Al(acac)(CH3) fragment (acac = acetylacetonate) on the Al/Co-terminated CoAl(110) surface, acac: acetylacetonate by rev-vdW-DF2 (remark: the program warned about an electronic state) -> d_min(Al–Co), adsorbate Al to surface Co 2.43 Å, nearest-neighbour distance from adsorbate Al to surface Al 2.71 Å, d_min(C–Co), adsorbate C to surface Co 2.06 Å, d_min(O–Al), adsorbate O to surface Al 1.89 Å, d_min(C–Al), adsorbate C to surface Al 2.50 Å, d(Al–C) in the adsorbate 1.96 Å
adsorbed AlCl2 on Co(0001) by rev-vdW-DF2 (remark: some starts fell apart, so it may be short-lived) -> d_min(Al–Co), adsorbate Al to surface Co 2.42 Å, d_min(Cl–Co), adsorbate Cl to surface Co 2.45 Å, maximum Al-Cl bond length within the adsorbate 2.25 Å